First-principles data

compound & case & functional & remark & result \\
\hline
gas-phase dissociative ionization e⁻ + Si(vinyl)F → SiF + C2H3⁺ + 2 e⁻ & - & B2GP-PLYP-D3(BJ)//ωB97X-D3(BJ) & not checked against measurements & 0 K thermochemical limit for the reaction 12.22 eV \\
CH* on Si-terminated tetragonal MoSi2(112) & supercell area of 1.24 nm² & RPBE//rev-vdW-DF2 & not checked against measurements; the surface itself rearranges & mean energy of formation per adsorbate from CH4(g) and H2(g) at 4.8 per nm² 1.44 eV; mean energy of formation per adsorbate from CH4(g) and H2(g) at 6.5 per nm² 1.46 eV; mean energy of formation per adsorbate from CH4(g) and H2(g) at 8.1 per nm² 1.54 eV; mean energy of formation per adsorbate from CH4(g) and H2(g) at 10.5 per nm² 1.76 eV; mean energy of formation per adsorbate from CH4(g) and H2(g) at 12.1 per nm² 1.98 eV \\
complex of F with a Ge dangling bond (three Ge neighbors) in the vicinity of the Ge(001)/HfO2 interface & 0.6 Å deep in Ge, interface 2, bottom Ge(001)/HfO2 interface & r2SCAN meta-GGA & one site in one model; the site was built around H, so may be tight; a lower structure may be missing; the passivant also bonds to other atoms; not checked against measurements & binding energy (positive = bound) relative to interstitial F located 7.1 Å into the Ge, with the Fermi level at the Ge valence band maximum 2.05 eV; binding energy relative to interstitial F at a depth of 7.1 Å in the Ge (positive if bound) with the Fermi level at Ge midgap 1.79 eV; binding energy Eb vs. F_i located 7.1 Å into the Ge (EF at the Ge CBM, positive = bound) 1.53 eV \\
monoclinic HfO2 & Hf-site Cr (Cr_{Hf}), spin state with total moment 2 μB for defect charge 0 and 3 μB for defect charge -1 & HSE06 + one-dimensional multiphonon theory & the host also self-traps holes; other routes probably dominate; such values missed their lab check badly, and real capture can be far faster & direct MPE hole capture cross section at 300 K (initial charge -1) 1.4e-15 cm²; direct MPE hole capture cross section at 150 K (initial charge -1) 2.2e-15 cm²; direct MPE hole capture cross section at 450 K (initial charge -1) 1.3e-15 cm²; direct multiphonon hole capture coefficient at 300 K for the defect in charge state -1 9.5e-09 cm³/s; activation energy of the hole capture cross section near 300 K for charge state -1 -0.01 eV \\